crystal; symmetry; case; theory; remark; result; experiment
LaRuPdSi2; I-4m2; Ba substituting for La, 1 in 9; PBEsol; -; density of electronic states g(E) within roughly 0.4 eV on either side of the Fermi level 0.551 states/eV per atom; -
C1 Ta1 W1; P3̄m1; neutral V_Ta (site 1 of 2), 48-atom cell, μi = μi(pure element); r2SCAN+SOC; doubtful: it includes the strain energy of another functional's geometry; formation enthalpy 4.51 eV; -
As1 B2 Ir5 Mg2; P4/mbm; neutral Mg_Ir (14-fold site), calculated in a cell of 40 atoms; r2SCAN+SOC; -; density of electronic states g(E) within roughly 0.4 eV on either side of the Fermi level 0.264 states/eV per atom; -
Ge4 Ir5 Sr2; Fmmm; -; r²SCAN; -; "cell parameter a 5.741 Å; b lattice parameter 10.06 Å; lattice parameter c 14.51 Å"; -
Al5 Sc2 Zr1(100) surface; I4/mmm; 8.2-Å-thick slab; HSE06; doubtful: it includes the strain energy of another functional's geometry; γ_surf 1.40 J/m²; -
Ir1 Li1 Sn4; Fmmm; Cu_Li, substitution level 1/4; PET-OMAD-S (machine-learned potential); -; energy of substitution 1.17 eV; -
Cu2 Ge1 Se2 Te1(100) surface; Imm2; 8.1-Å-thick slab; HSE06; -; calculated energy gap 0.53 eV; -
Ba1 O3 Pt1; P6₃mc; -; TPSS; doubtful; harmonic mean of the directional hole effective masses 2.588 m0; -
Fe1 Ir2 Ni8(001) surface; C2/m; 10.9-Å-thick slab; PBEsol; -; γ_surf 3.10 J/m²; -
Ca2MgSe3; Immm; (100) surface, 4.0 Å film; r²SCAN; -; electron affinity 2.30 eV; -
Ba2 S3 Sr1(101̄0) surface; P3̄m1; 3.8-Å-thick slab; PET-MAD-S 1.6 (machine-learned potential); -; γ_surf 0.80 J/m²; -
Fe7 Ni1; P4/mmm; Pt_Fe (site 2 of 3), substitution level 1/28; PBEsol+DMFT; -; "largest long-lived d-shell local moment in the paramagnetic state 1.118 Bohr magnetons; largest instantaneous d-shell moment m_inst 2.099 Bohr magnetons"; -
Pt4S3Se5; Cm; sheet, 1 layer; r2SCAN+D3(BJ)-ATM; -; ΔEf -0.40 eV per atom; -
1T-PtS₂; -; Fe_Pt, dopant: Fe, 11.1%; HSE06; doubtful: the moment doesn't fit the electron count, so bands are partly filled on this k-mesh; "calculated largest gap near EF 0.753 eV; calculated energy of the lowest unoccupied state relative to the highest occupied state 0.000 eV; net spin magnetization integrated over the cell 1 Bohr magnetons; largest atomic spin magnetic moment 1.173 Bohr magnetons"; undoped PtS2 (P-3m1): band gap 0.95 eV
In3 Li4 Sc1 Te8; C2/m; -; PBEsol; -; "polycrystalline shear modulus in the Voigt-Reuss-Hill approximation 15.96 GPa; E_VRH 42.44 GPa; ω_max(Γ) of the simulation cell 279.1 1/cm; LiScTe₂–LiInTe₂ mixing energy (Pnnm endmembers as reference) 8.147 meV atom⁻¹; VRH Poisson's ratio 0.330; longitudinal acoustic velocity (polycrystalline average) 3.312 km s⁻¹"; -
Ag1 Mn1 Zn1(110) surface; P4/nmm; 5.9-Å-thick slab; PBEsol; -; γ_surf 1.71 J/m²; -
Au1 Hf1(001) surface; P4/nmm; 12.5-Å-thick slab; PBEsol; -; calculated energy gap 0.00 eV; -
Cd5 Hg1 Se6; Cm; As_Se (site 4 of 6), substitution level 1/18; r²SCAN; -; energy of substitution 2.21 eV; -
Al4NP2As; Pmm2; -; PET-OMAD-S (machine-learned potential); -; average volume per atom 17.9 A^3/atom; -
Co1 Ga2 Ni5; I4/mmm; -; PBEsol; -; bulk elastic modulus 206 GPa; -
Se2 Te1 Y2; Immm; -; r2SCAN+SOC; -; average volume per atom 32.2 A^3/atom; -
C4 Ta2 W1 Zr1(112̄0) surface; R3m; 7.9-Å-thick slab; PBEsol; -; density of electronic states g(E) within roughly 0.2 eV on either side of the Fermi level 0.465 states/eV per atom; -
Ca2TaIr4Ga3; C222; Si substituting for Ga (4-fold site), 1 in 9; r²SCAN; -; "cell parameter a 5.875 Å; b lattice parameter 5.878 Å; lattice parameter c 10.77 Å; ⟨d⟩ from the doped site to its 4 NNs 2.447 Å; change in average atomic volume -0.474 %"; -
MgLaY; I4mm; (100) surface, 5.6 Å film; PBEsol; -; γ_surf 0.95 J/m²; -